Simulation summary

compound, symmetry, functional, remark, E_f [eV/atom]
Ba2Cu4Zn5, C2/m, PET-OMat-S (machine-learned potential), -, -0.1
HfZr4CN4, Imm2, optPBE-vdW, doubtful: it includes the strain energy of another functional's geometry, -1.7
Y6Ni2LiCu3Al6, P-6, PBEsol, -, -0.5
Sr3Ga2P4, C2/c, MACE-MPA-0+D3(BJ) (machine-learned potential), -, -0.9
HfZr2CN2, I4/mmm, r2SCAN, -, -1.7
Ca2Sc2AlSe6, C2/m, PBEsol, -, -1.6
La2Cu4AsP3, Amm2, r2SCAN, -, -0.8
Ba2Cu3O5, Cmmm, LDA, doubtful: it includes the strain energy of another functional's geometry, -1.7
SrCa2Cu3O6, C2/m, HSE06, -, -1.7
Cr5Al, Cmmm, r2SCAN, doubtful, -0.1
Cd3Zn2SeTe4, R3m, PBEsol, -, -0.4
La3N2S, P-3m1, r²SCAN+SOC, -, -1.9